Calculated properties

At the scalar-relativistic Hartree-Fock level, the Ca + Rb system (two neutral atoms in free space) (spin-polarized (unrestricted), lowest state found) (remark: unlike r2SCAN's) shows a 2M_S at R = 0.9 Å of 5, a 2M_S at R = 1.1 Å of 5 and a 2M_S at R = 1.2 Å of 3. At the DFT-r2SCAN level, an O atom (bonded to 1 In, 1 Ga and 1 Zn; to 2 In, 1 Ga and 1 Zn without the defect; 3.34 Å from the defect) at interstitial H (charge -1; as a hydroxyl; nearest metals In at 2.6 Å, Zn at 2.6 Å, Ga at 2.7 Å, In at 2.7 Å and In at 2.7 Å) in am-InGaZnO₄ (remark: such values missed their lab check; a learned potential made the glass; metals trap two of the electrons, and in HSE06 such forms are almost never as stable as charge +1) shows a C_Q(¹⁷O) of 4.30 MHz and an asymmetry parameter η of the electric field gradient tensor of 0.25. At the r²SCAN + Landauer transport level, the L12 Al₃Sc Σ5 (210)[001] symmetric tilt boundary with Zn replacing Al (solute coverage of 2.68 nm⁻²) (remark: this method missed its lab check on pure metals' clean boundaries; may not be converged) shows a solute-induced increase in specific grain boundary resistance of 0.33 fΩ m², a Sharvin-corrected specific resistance of 1.87 fΩ m², an electron reflection coefficient R (mean) of 51.8 % and a Landauer conductance per unit cross-sectional area of 0.2774 ×10¹⁵ S/m². At the r²SCAN + Landauer transport level, an Ru(0001)/a-TiN/Ru(0001) sandwich with a roughly 15 Å melt-quenched TiN layer between hcp Ru electrodes (mean of 3 small-cell samples, bottom→top, close-packed rows parallel) (remark: this method missed its lab check on sharp joins of pure metals; a learned potential made the glass) shows a Sharvin-corrected specific resistance of 5.86 fΩ m².